Simulation summary

* trigonal BaLaPd₂P₂ [P3̄m1, No. 164]: r2SCAN meta-GGA B0 88 GPa
* 2H-WS2 [P63/mmc]: r2SCAN+rVV10 B0 60 GPa [experimental value: bulk modulus = 61 GPa]
* tetragonal Co₃ZnGa₂ [P4/mmm, No. 123]: r2SCAN meta-GGA B0 153 GPa
* orthorhombic NbNi₂Cu [Pmmn, No. 59]: r2SCAN meta-GGA B0 214 GPa
* trigonal La₃Cu₂Au [P3̄m1, No. 164]: r2SCAN meta-GGA B0 61 GPa
* tetragonal HfCuAl₂ [P4/mmm, No. 123]: r2SCAN meta-GGA B0 124 GPa
* monoclinic Ba₂Sn₂Ge [C2/m, No. 12]: r2SCAN meta-GGA B0 30 GPa
* YCu3Zn2 [Cmmm]: r2SCAN meta-GGA B0 111 GPa
* monoclinic Mn(SO₄)(OH)·2H₂O [P2₁/c, No. 14]: r2SCAN+U+rVV10 B0 50 GPa
* CaMgAgSn2 [I-4m2]: r2SCAN meta-GGA B0 51 GPa
* tetragonal Zr₂Ni₂Sb [P4/mbm, No. 127]: r2SCAN meta-GGA B0 146 GPa
* tetragonal AgGa₅Te₈ [P4̄2m, No. 111]: r2SCAN+rVV10 B0 36 GPa
* tetragonal Ir₃Ga [I4/mmm, No. 139]: r2SCAN meta-GGA B0 304 GPa
* tetragonal Ti₂Pt₂In [P4₂/mnm, No. 136]: r2SCAN meta-GGA B0 172 GPa
* Rh3In [I4/mmm]: r2SCAN meta-GGA B0 215 GPa
* Ca3Be6(B3O10)(BO3)2F [P63/m]: r2SCAN meta-GGA B0 154 GPa